## HfB2 (space group P6/mmm), interstitial Na
optB86b-vdW on r2SCAN geometries results
remark: not checked against measurements; may not be converged with the cell's size
solution energy of Na relative to bulk Na: 12.37 eV

## Si–Si scission by aqueous HF/H3O⁺ in SiH(SiH3)(OH)-SiH3 (Si cluster model), microsolvated by 3 additional H2O, c(preassociated etchant) = 1 mol/L, associative path
LC-ωPBE-D3(BJ)/SMD//B3LYP-D4 results
remark: this method missed its lab check; the change with temperature is unreliable
per-bond log10 TST rate (rate in s⁻¹) for 1 M preassociated etchant at T = 80 °C: -6.8

## monoclinic HfO2(010) film contacted on both sides by Mo(110), O atom (bonded to 2 Hf at 2.08 to 2.10 Å and 2 Mo at 2.15 to 2.23 Å; 2.9 Å from the defect's centre; 1.8 Å into the monoclinic HfO2(010) from the electrode's outer plane) at N on O's site (1.4 Å outside the electrode's outer plane) in a stack
PBEsol ΔSCF on r2SCAN geometries results
remark: atoms' shifts narrowly missed their lab check; one small model of the interface; the shift's zero is unsure by a few tenths of an eV
oxygen 1s core-electron binding energy relative to its average between 3 and 5.5 Å from the metal in defect-free monoclinic HfO2(010): -0.14 eV
initial-state binding-energy shift ΔE_init of O 1s w.r.t. the site average in pristine m-HfO2(010) at a distance of 3 to 5.5 Å from the metal: 0.48 eV
final-state term of ΔEB(O 1s) relative to the mean EB at 3–5.5 Å from the metal in defect-free monoclinic HfO2(010): -0.62 eV

## (2×1) Ge(100) with one hydrogen atom chemisorbed on each atom of the surface dimers, etch step H(g) → H (on the site's neighbour Ge), with the surface's Ge-Ge parted (the first reaction of H• near the Ge-Ge back bond of (*Ge)2GeH2; once the site has reacted with 1 H2), lateral cell size: 1.28 nm²
r2SCAN+rVV10 results
r(Ge–H) (newly formed bond, product): 1.56 Å

## SiO2(101) (α-cristobalite, 4.9 single silanols/nm²), band of the O-H stretch of weakly hydrogen-bonded OH bonded to Si (the lower in wavenumber of 2 such; one mode per cell) at the reacting site before the step Ge-O-H* + HfCl4 → Ge-O-HfCl3* + HCl (earlier: GeCl4 binds at O-H and loses Cl as HCl, then H2O replaces the grafted group's Cl with OH, releasing HCl (three times)), slab model with a cell area of 1.6 nm²
r2SCAN+rVV10 results
remark: such values missed their lab check in r2SCAN+rVV10
vibrational frequency in the harmonic approximation: 3694 cm⁻¹
harmonic wavenumber ν̃ of the deuterated analogue (D instead of H): 2691 cm⁻¹

## monoclinic zirconia, copper atom occupying a zirconium lattice site (CuZr), M_tot = 1 μ_B at q = -2, M_tot = 0 μ_B at q = -3
HISS results
remark: such values missed their lab check
reorganisation energy λ for q = -2, starting at the q = -3 equilibrium geometry: 1.19 eV
Huang-Rhys parameter for charge state -2, from the relaxed geometry of charge state -3: 26
effective phonon energy ħΩ in charge state -2, along the -2/-3 configuration coordinate: 41 meV
reorganisation energy λ for q = -3, starting at the q = -2 equilibrium geometry: 1.21 eV
Huang-Rhys parameter for charge state -3, from the relaxed geometry of charge state -2: 29
effective phonon energy ħΩ in charge state -3, along the -2/-3 configuration coordinate: 36 meV

## initially bare Rh(111), after adsorbing 5.4 I per nm², 0.75 nm² cell
r2SCAN+rVV10 results
remark: r2SCAN+rVV10's magnetism here may be an artefact
nbb,broken per simulation cell: 0

## MoH2Cp2* → MoH2(Cp)* + (Cp)* on Mo(110) precovered with 6.8 O per nm², periodic surface cell of 1.75 square nanometres
harmonic transition-state theory on rev-vdW-DF2 results
remark: this method missed its lab check on clean surfaces' barriers; an adsorbate's ring lies on the surface, and has nearly left its metal; may be too fast, as any rise to the separated fragments isn't counted
log10 of the forward rate constant in s⁻¹ at 200 °C: 9.9
log10 of the forward rate constant in s⁻¹ at 300 °C: 10.5
log10 of the forward rate constant in s⁻¹ at 400 °C: 10.9

## P6_3mc ZnO with a substitutional Nb_Zn concentration of 5.9×10²⁰ cm⁻³ (1.39% of Zn sites), neutral-dopant supercell, cell held at the pristine r2SCAN lattice, mirror-only site symmetry, spin-orbit coupling omitted
r2SCAN meta-GGA results
remark: the same calculation in HSE06 missed its lab check; another form is close in energy, and other methods may prefer it
Fermi energy measured from the top of the valence band: 2.415 eV
blue shift of the absorption edge: 1.319 eV
electron optical effective mass: 0.477 m₀
unscreened plasma frequency: 1.84 eV

## amorphous phase of In-Ga-Zn-O with 3:1:1 cation stoichiometry, In atom (bonded to 6 O; 2.81 Å from the defect) at interstitial H (charge +1; as a hydroxyl; nearest metals In at 2.6 Å, Ga at 2.7 Å, In at 2.7 Å, In at 2.8 Å and In at 2.8 Å)
HSE06 on r2SCAN geometries results
remark: such values missed their lab check, which had only other elements; a learned potential made the glass
¹¹⁵In C_Q: -200 MHz

## hexagonal OsHfP (space group P-62m, no. 189)
HSE06 hybrid DFT results
remark: not checked against measurements; the lattice has imaginary phonons at 295 K in one or more functionals
spin-summed Fermi surface area: 17.3 Å⁻²
average carrier speed at the Fermi level: 3.88 ×10⁵ m/s
N(EF): 0.523 states/(eV atom)

## Zn in place of one Si atom in the top plane of the Si/Ti-terminated C54-TiSi2(131) surface, axes a < b < c
r2SCAN+rVV10 on rescaled rev-vdW-DF2 geometries results
remark: the same calculation in rev-vdW-DF2 missed its lab check on pure metals
substitution energy E_sub (Zn on the Si site, elemental solid reference states): 0.66 eV
segregation energy ΔE_seg referenced to a like site 4.6 Å beneath the surface (negative values favour this site): -0.43 eV

## amorphous ternary oxide containing gallium and zinc in a mole ratio of 1 to 1, O atom (bonded to 1 Ga and 2 Zn; 3.86 Å from the defect) at interstitial H (charge +1; as a hydroxyl; nearest metals Zn at 2.3 Å, Zn at 2.3 Å, Ga at 2.4 Å, Zn at 2.5 Å and Ga at 3.0 Å)
HSE06 on r2SCAN geometries results
remark: such values missed their lab check; a learned potential made the glass
¹⁷O quadrupole coupling C_Q (eQV_zz/h): 3.88 MHz

## cubic SrTiO3 (space group Pm-3m), Pt on Ti's site
HSE06 hybrid DFT results
remark: this charge state isn't settled
closest platinum–oxygen distance, charge state 0: 1.98 Å
Pt displacement from the ideal lattice site, charge state 0: 0.00 Å
closest platinum–oxygen distance, charge state -2: 2.02 Å
Pt displacement from the ideal lattice site, charge state -2: 0.00 Å

## NbN (space group P-6m2), Bi migration by the vacancy mechanism, on Nb's site, paired with a vacancy of Nb, rich limits set by the pure elements or spontaneous vacancies, ignoring other compounds
RPBE on r2SCAN geometries results
remark: the same calculation in r2SCAN missed its lab check; diffusion in real samples may be far faster
diffusion activation energy at the equilibrium vacancy concentration under Nb-rich conditions: 5.44 eV
diffusion activation energy at the equilibrium vacancy concentration under N-rich conditions: 3.53 eV

## (0001)-oriented β-Si3N4 with 6.0 NH2 and 6.0 NH surface species per nm², band of the wag of NH2 bonded to Hf and Si (mixed with the twist of NH2 bonded to Hf and Si; the highest in wavenumber of 4 such; one mode per cell) at the reacting site after the step N-H* + HfBr4 → N-HfBr3* + HBr, slab model with a cell area of 1.5 nm²
r2SCAN+rVV10 results
remark: not checked against measurements; the product may have lower forms
IR band intensity per simulation cell (electric field along the surface normal): 40 km/mol

## Hf_Si in tetragonal MoSi2(110) (Mo/Si termination, site depth 2.3 Å)
BEEF-vdW on rescaled rev-vdW-DF2 geometries results
remark: the same calculation in rev-vdW-DF2 missed its lab check on pure metals
substitution energy E_sub (Hf on the Si site, elemental solid reference states): 1.44 eV
segregation energy ΔE_seg referenced to a like site 4.5 Å beneath the surface (negative values favour this site): -0.19 eV

## silicon segregated at the Rh(111)∥TiN(001) coincidence interface, Γ = 1/1.00 atoms/nm², 16:11 interface supercell, twisted by 4.3°, TiN lattice strained 2.4% and -0.8%
r2SCAN meta-GGA results
remark: this method missed its lab check; an idealized interface, with no sites tried inside the TiN; the host has moments that may be an artifact
Rice-Wang strengthening energy per solute atom (positive = strengthening, negative = embrittling), solute remaining on the Rh surface: -0.38 eV
solute-induced change in work of separation, with the solute on the Rh side after fracture: -0.06 J/m²

## HfSiO4 (space group I41/amd), B on Si's site next to La on Hf's site, in its lowest form at each charge
DD-r2SCAN results
remark: not checked against measurements
V_rel (q = 0): 12.0 Å³
slope of the defect formation energy versus biaxial strain in the (001) plane (tensile positive) for charge state 0: -180 meV/%
strain sensitivity of the defect formation energy under [100] uniaxial tensile stress, signed minimum over orientations (q = 0): -94 meV/%
strain sensitivity of the defect formation energy under [100] uniaxial tensile stress, signed maximum over orientations (q = 0): -77 meV/%

## monoclinic InGaZnO4 (IGZO) (space group P2/m, no. 10), zinc vacancy paired with antisite gallium on the zinc sublattice (VZn–GaZn), ordered-cation model, N↑ − N↓ equivalent to 1 μB at q = +2 and 0 μB at q = +1
HISS results
remark: one charge is never the lowest (negative U)
total mass-weighted distortion ΔQ (+2/+1): 3.09 amu^½ Å
maximum ionic displacement between the +2 and +1 charge states: 0.26 Å

## the gas-phase protolysis Ru(OH)Cl3 + H2O → Ru(OH)2Cl2 + HCl
transition-state theory with Eckart tunneling on PW6B95-D3(BJ)//ωB97X-D3(BJ) results
remark: the same calculation in ωB97M-V missed its lab check on rates
log10 k at 100 °C (high-pressure limit, k in cm³ molecule⁻¹ s⁻¹): -15.7
log10 k at 200 °C (high-pressure limit, k in cm³ molecule⁻¹ s⁻¹): -15.3
log10 k at 300 °C (high-pressure limit, k in cm³ molecule⁻¹ s⁻¹): -14.9
log10 k at 400 °C (high-pressure limit, k in cm³ molecule⁻¹ s⁻¹): -14.7

## amorphous ternary oxide containing indium and gallium in a mole ratio of 1 to 5, O atom (bonded to 1 In and 2 Ga; 3.68 Å from the defect) at interstitial H (charge -1; as a hydroxyl; nearest metals Ga at 2.3 Å, Ga at 2.6 Å, In at 2.7 Å, Ga at 2.8 Å and Ga at 3.1 Å)
HSE06 on r2SCAN geometries results
remark: such values missed their lab check; a learned potential made the glass; metals trap two of the electrons, and in HSE06 such forms are almost never as stable as charge +1
¹⁷O quadrupole coupling C_Q (eQV_zz/h): 5.03 MHz

## regular Al–O bond near the SiO2/Al0.25Ga0.75N interface on the polar faces, 0.1 Å into the amorphous SiO2 from interface 1, the metal face, (0001), of Al0.25Ga0.75N against SiO2, total charge 0, reaction: Al-O + H2O → Al-OH + H-O
r2SCAN + transition-state theory with a kT/h prefactor results
remark: one path at one site in one model; may include a change elsewhere in the stack; not checked against measurements
log₁₀ of the forward reaction rate (s⁻¹) including zero-point energy at 125 °C: -17.0
log₁₀ of the forward reaction rate (s⁻¹) including zero-point energy at 400 °C: -4.6

## cubic yttrium oxide, copper atom occupying an yttrium lattice site (CuY), Y site with O coordination number 6 and average bond distance 2.28 Å, supercell moment 2 μB for charge 0, 1 μB for charge -1, metastable atomic arrangement for charge -1
r2SCAN meta-GGA results
total mass-weighted distortion ΔQ (0/-1): 3.05 amu^½ Å
maximum ionic displacement between the 0 and -1 charge states: 0.40 Å